crystal & space group & system & theory & result \\
\hline
Ba3Au4Sb4 & C2/m & (100) surface & r²SCAN+rVV10 & electron work function 4.58 eV \\
L12 Fe3Al & - & (110) surface & DFT-r2SCAN & surface formation energy 2.44 J/m² \\